{"formula": "free-standing (011̄2)-cut membrane of corundum-structured Ga₂O₃ (R3̄c) comprising 4 cationic layers", "case": "Miller indices referred to a 5.0 × 5.0 × 13.4 Å cell, clean surface", "xc": "r²SCAN+rVV10", "remark": "not checked against measurements", "surface energy γ (mean of both faces) [J m-2]": 1.7, "energy relative to the bulk β (C2/m) phase [meV per cation]": 720.1, "energy of the crystal that it was cut from relative to the bulk β (C2/m) phase [meV per cation]": -1.3, "vacuum-level difference ΔE_vac between the two sides (absolute value) [eV]": 0.00}
{"formula": "Ruddlesden-Popper Ca4Ti3O10", "case": "stress-free", "xc": "GGA-PBEsol", "remark": "not checked against measurements; the Ruddlesden-Popper cell can't hold tilts that may lower it", "energy relative to 3 perovskite CaTiO3 + 1 rock-salt CaO [meV per formula unit]": 96.8}
{"formula": "Cu self-diffusion along the Σ5 (310)[001] symmetric tilt grain boundary in fcc Cu", "xc": "RPBE", "remark": "the same calculation in r2SCAN missed its lab check", "vacancy formation energy of Cu [eV]": 0.57, "E_f(Cu_i) [eV]": 0.27}
{"formula": "self-trapped holes (a peroxide at charge +2) in amorphous In-Ga oxide (In:Ga = 2:1)", "case": "on atoms within a few Å of an O site at the top of the valence band, originally bonded to Ga at 1.82 Å, In at 2.11 Å, In at 2.25 Å", "xc": "HISS", "remark": "a learned potential made the glass; not checked against measurements, and a related check on crystals missed; a single hole may be bound too weakly; one site in one model", "U_eff [eV]": -0.72}
{"formula": "Ge–H bond cleavage in the germanium cluster model GeH(GeH₃)₂-H by OH⁻ in aqueous solution", "case": "1 further explicit water, etchant at 1 mol/L, direct path with no adduct", "xc": "ωB97M-V/C-PCM//B3LYP-D4", "remark": "this method missed its lab check; no saddle was found, so a constrained structure stands in for it; with so few waters the separated reactants lie too high, so the etchant seems too reactive", "ΔG‡ of the first step (concerted Ge–O formation and Ge–H cleavage) measured from the separated reactants at 25 °C [kJ mol⁻¹]": 83.1}
{"formula": "an N dangling bond (backed by three Si) near the interface of Si3N4 on Si(111)", "case": "5.2 Å into the amorphous Si3N4 from interface 1, total charge 0, reaction: N• + H2 → N-H + H", "xc": "HSE06 + transition-state theory with a kT/h prefactor", "remark": "one path at one site in one model; not checked against measurements", "log10 k_−1 (k_−1 in s⁻¹, reverse step, ZPE-corrected) at 125 °C": 8.6, "log10 k_−1 (k_−1 in s⁻¹, reverse step, ZPE-corrected) at 400 °C": 10.6}
{"formula": "gas-phase reaction SiCl3(OH) → SiCl2(OH) + Cl", "xc": "ωB97M-V//PBE0-D3(BJ)", "ΔH_diss(298 K) of the bond [kJ mol⁻¹]": 474.7, "free energy change ΔG for the reaction at 298 K, 1 bar [kJ mol⁻¹]": 431, "free energy change ΔG for the reaction at 500 K, 1 bar [kJ mol⁻¹]": 401, "free energy change ΔG for the reaction at 700 K, 1 bar [kJ mol⁻¹]": 371}
{"formula": "Rh(CH₂CHCH₂)(CO)(ads) → Rh(CO)(ads) + CH₂CHCH₂(ads) on Rh(111)", "xc": "RPBE//rev-vdW-DF2", "remark": "this method puts whole depositions too far uphill", "ΔE_rxn (species adsorbed separately) [eV]": 0.37}
{"formula": "amorphous SiO₂ surface with an OH density of 4.1 nm⁻²", "case": "MoO2Cl2 adsorbed on a full inhibitor layer of bis(dimethylamino)dimethylsilane (bound by SiMe2(NMe2)2 + H* → SiC4H12N* + C2H7N; 2.1 per nm²), less one molecule per cell,, simulation cell cross-section 1.45 nm²", "xc": "optB88-vdW//r²SCAN+rVV10", "remark": "not checked against measurements; a better pose may have been missed; one patch of a glass that a learned potential made; the reference layer relaxed to a lower form; the slab has a lower form", "adsorption energy for molecular (undissociated) adsorption, negative if favorable [eV]": -0.70}
{"formula": "a Si dangling bond (backed by two Si and one O) near the interface of Al2O3 on Si(001)", "case": "0.6 Å into the Si from interface 1, the upper (001) face of Si against Al2O3, total charge 0, reaction: Si-H + H2O → Si-OH + H2", "xc": "r²SCAN+rVV10", "remark": "one path at one site in one model; not checked against measurements", "initial-state energy EIS referenced to the isolated neutral passivated dangling bond and H₂O(g) [eV]": -0.50, "transition-state energy relative to the isolated neutral passivated site and gas-phase H₂O [eV]": 0.82, "energy of the final state with respect to the neutral passivated site alone and a free H₂O molecule [eV]": -0.47}
{"formula": "AlN", "case": "cobalt incorporated on the aluminum sublattice", "xc": "HSE", "r_min(Co–N), charge state q = +1 [angstrom]": 1.89, "off-centre displacement of the Co atom at charge +1 [angstrom]": 0.00, "r_min(Co–N), charge state q = 0 [angstrom]": 1.93, "off-centre displacement of the Co atom at charge 0 [angstrom]": 0.02, "r_min(Co–N), charge state q = -1 [angstrom]": 2.01, "off-centre displacement of the Co atom at charge -1 [angstrom]": 0.01}
{"formula": "wurtzite AlN(0001) film sandwiched between N-terminated HfN(111) electrodes under short-circuit conditions", "case": "8 cation layers, mismatch taken up by straining the rock-salt HfN, abrupt interfaces, no domain walls", "xc": "r²SCAN+rVV10", "remark": "this method missed its lab check; includes any change in the interface's bonding", "ΔφBn on switching P from pointing toward the electrode to pointing away from it [eV]": -1.65, "thick-film-scaled change in the interfacial barrier EC − EF on ferroelectric switching (P away from minus toward the electrode) [eV]": -1.56, "λ_eff [angstrom]": -0.051}
{"formula": "the reaction ScCp2Cl(g) + 4 Al(C2H5)3(g) → Al3Sc(s) + AlCl(g) + 2 CpH(g) + 12 C2H4(g) + 5 H2(g)", "xc": "RPBE//rev-vdW-DF2", "remark": "this method missed its lab check, putting depositions too far uphill", "reaction energy without zero-point or thermal corrections [eV]": 11.70, "free energy change of the reaction at 200 °C, 1 bar of each gas [eV]": 0.73, "free energy change of the reaction at 300 °C, 1 bar of each gas [eV]": -1.22, "free energy change of the reaction at 400 °C, 1 bar of each gas [eV]": -3.14}
{"formula": "triclinic IrTe2", "sg": "P-1", "case": "r2SCAN structure, axes a < b < c", "xc": "HSE06 + Boltzmann transport with a constant mean free path", "remark": "the same calculation in r2SCAN missed its lab check; without dispersion, so weakly bound layers or chains may lie too far apart; the mean Hall coefficient's sign depends on the scattering that is assumed; so anisotropic that a polycrystal's value can lie far from the mean", "295 K ordinary Hall coeff. (low field, avg. over directions, − for electrons, + for holes) [×10⁻¹⁰ m³/C]": 3.53}
{"formula": "amorphous Ga-Zn oxide (Ga:Zn = 1:5)", "case": "O atom (bonded to 4 Zn; 3.08 Å from the defect) at interstitial H (charge -1; as H on metal; nearest metals Zn at 1.6 Å, Zn at 2.7 Å, Zn at 2.8 Å, Zn at 3.0 Å and Zn at 3.2 Å)", "xc": "LAK on r²SCAN geometries", "remark": "such values missed their lab check; a learned potential made the glass; usually not the lowest form at this charge; includes a lasting rearrangement of the glass", "¹⁷O quadrupole coupling C_Q (eQV_zz/h) [MHz]": -1.69}
{"formula": "amorphous In-Ga-Zn-O (In:Ga:Zn = 2:1:1)", "case": "O atom (bonded to 1 Ga and 2 Zn; 3.38 Å from the defect) at an O vacancy holding two H (charge 0; as two H on metals; the missing O was bonded to 2 Ga and 1 Zn; nearest metals Ga at 1.9 Å, Zn at 1.9 Å, Ga at 2.2 Å, Ga at 2.8 Å and In at 3.6 Å)", "xc": "LAK on r²SCAN geometries", "remark": "such values missed their lab check; a learned potential made the glass; includes a lasting rearrangement of the glass", "¹⁷O quadrupole coupling C_Q (eQV_zz/h) [MHz]": 4.48}